Calculated properties

DFT (r2SCAN) gives an O atom (bonded to 2 In, 1 Ga and 1 Zn; 2.74 Å from the defect) at an O vacancy holding one H (charge +1; as H on metal; the missing O was bonded to 1 In, 1 Ga and 1 Zn; nearest metals In at 1.7 Å, Zn at 2.1 Å, Ga at 2.4 Å, In at 3.2 Å and In at 3.4 Å) in amorphous In-Ga-Zn oxide (In:Ga:Zn = 2:3:1) (remark: such values missed their lab check; a learned potential made the glass; includes a lasting rearrangement of the glass) an electric quadrupole coupling constant C_Q of the O-17 nucleus of -2.38 MHz and an asymmetry parameter of the nuclear quadrupole interaction of 0.45.
HSE06 on r2SCAN geometries gives an O atom (bonded to 4 Zn; 3.25 Å from the defect) at interstitial H (charge -1; as a hydroxyl; nearest metals Zn at 2.6 Å, Zn at 2.7 Å, Zn at 2.9 Å, Ga at 3.0 Å and In at 3.2 Å) in amorphous oxide with a metal composition of In:Ga:Zn = 1:3:6 (remark: such values missed their lab check; a learned potential made the glass; it may ionize in a larger cell; metals trap two of the electrons, and in HSE06 such forms are almost never as stable as charge +1) an electric quadrupole coupling constant C_Q of the O-17 nucleus of 2.37 MHz.
LAK on r2SCAN geometries gives an O atom (bonded to 1 In and 3 Ga at 1.88 to 2.25 Å) in amorphous In-Ga oxide (In:Ga = 1:1) (defect-free, quenched sample 6) (remark: such values missed their lab check; a learned potential made the glass) an electric quadrupole coupling constant C_Q of the O-17 nucleus of 2.72 MHz.
LAK on r2SCAN geometries predicts that an O atom (bonded to 4 In at 2.13 to 2.32 Å) in amorphous oxide of In and Zn in the atomic ratio 1:1 (defect-free, melt-quenched sample 7) (remark: such values missed their lab check; a learned potential made the glass) has an electric quadrupole coupling constant C_Q of the O-17 nucleus of -2.97 MHz.
HSE06 on r2SCAN geometries predicts that an O atom (bonded to 1 In and 2 Zn; 2.66 Å from the defect) at interstitial H (charge -1; as H on metal; nearest metals Zn at 1.7 Å, In at 1.9 Å, Zn at 2.2 Å, Zn at 3.3 Å and In at 3.5 Å) in amorphous oxide with a metal composition of In:Ga:Zn = 5:1:6 (remark: such values missed their lab check; a learned potential made the glass; usually not the lowest form at this charge) has an electric quadrupole coupling constant C_Q of the O-17 nucleus of 3.21 MHz.
LAK on r2SCAN geometries predicts that an O atom (bonded to 2 Ga and 1 Zn; 3.33 Å from the defect) at an O vacancy (charge +2; the missing O was bonded to 1 In, 1 Ga and 1 Zn; nearest metals Ga at 2.2 Å, In at 2.5 Å, Zn at 2.6 Å, In at 3.1 Å and Ga at 3.5 Å) in amorphous oxide with a metal composition of In:Ga:Zn = 3:2:1 (remark: such values missed their lab check; a learned potential made the glass) has an electric quadrupole coupling constant C_Q of the O-17 nucleus of 5.96 MHz.
DFT (r2SCAN) predicts that an O atom (bonded to 3 Ga and 1 Zn; 3.04 Å from the defect) at interstitial H (charge +1; as a hydroxyl; nearest metals Ga at 2.4 Å, Ga at 2.4 Å, Zn at 2.6 Å, Zn at 2.7 Å and In at 2.8 Å) in amorphous oxide with a metal composition of In:Ga:Zn = 1:2:1 (remark: such values missed their lab check; a learned potential made the glass) has an electric quadrupole coupling constant C_Q of the O-17 nucleus of 3.54 MHz and an asymmetry parameter of the nuclear quadrupole interaction of 0.27.
LAK on r2SCAN geometries predicts that an O atom (bonded to 4 In; 3.95 Å from the defect) at an O vacancy holding one H (charge +1; as H on metal; the missing O was bonded to 1 In, 1 Ga and 1 Zn; nearest metals Ga at 1.8 Å, Zn at 2.0 Å, In at 2.2 Å, In at 3.3 Å and In at 3.7 Å) in amorphous oxide with a metal composition of In:Ga:Zn = 10:1:1 (remark: such values missed their lab check; a learned potential made the glass; the structure isn't a minimum in HSE06) has an electric quadrupole coupling constant C_Q of the O-17 nucleus of -3.51 MHz.
LAK on r2SCAN geometries predicts that an O atom (bonded to 3 In and 1 Zn; 3.15 Å from the defect) at an O vacancy holding one H (charge -1; as H on metal; the missing O was bonded to 2 In and 2 Zn; nearest metals Zn at 1.8 Å, In at 1.8 Å, Zn at 2.3 Å, In at 2.3 Å and Zn at 3.3 Å) in amorphous In-Zn oxide (In:Zn = 2:1) (remark: such values missed their lab check; a learned potential made the glass; the structure isn't a minimum in HSE06; it may ionize in a larger cell; metals trap two of the electrons, and in HSE06 such forms are almost never as stable as charge +1) has an electric quadrupole coupling constant C_Q of the O-17 nucleus of 0.77 MHz.
LAK on r2SCAN geometries predicts that an O atom (bonded to 2 In and 1 Ga; 2.74 Å from the defect) at interstitial H (charge -1; as H on metal; nearest metals In at 1.7 Å, Ga at 2.4 Å, Ga at 2.9 Å, In at 2.9 Å and In at 3.2 Å) in amorphous In-Ga-Zn oxide (In:Ga:Zn = 3:1:1) (remark: such values missed their lab check; a learned potential made the glass; usually not the lowest form at this charge) has an electric quadrupole coupling constant C_Q of the O-17 nucleus of -3.09 MHz.
DFT (r2SCAN) predicts that an O atom (bonded to 2 In, 1 Ga and 1 Zn; 3.19 Å from the defect) at an O vacancy with one H 3.5 Å away (charge -1; as H on metal; the missing O was bonded to 3 In and 1 Zn; the metals nearest to the vacant site are Zn at 1.5 Å, Zn at 1.7 Å, Zn at 1.8 Å, Zn at 2.4 Å and Zn at 3.2 Å) in amorphous InGaZnO4 (a-InGaZnO4) (remark: such values missed their lab check; a learned potential made the glass; metals trap two of the electrons, and in HSE06 such forms are almost never as stable as charge +1; includes a lasting rearrangement of the glass) has an electric quadrupole coupling constant C_Q of the O-17 nucleus of -2.94 MHz and an asymmetry parameter of the nuclear quadrupole interaction of 0.53.
HSE06 on r2SCAN geometries predicts that an O atom (bonded to 1 Ga and 3 Zn; 2.90 Å from the defect) at an O vacancy (charge +2; the missing O was bonded to 2 Ga and 1 Zn; nearest metals Ga at 2.1 Å, Zn at 2.6 Å, Zn at 3.0 Å, Ga at 3.3 Å and Zn at 3.4 Å) in amorphous oxide of Ga and Zn in the atomic ratio 1:5 (remark: such values missed their lab check; a learned potential made the glass; the sign means little, as η is near 1) has an electric quadrupole coupling constant C_Q of the O-17 nucleus of -3.12 MHz.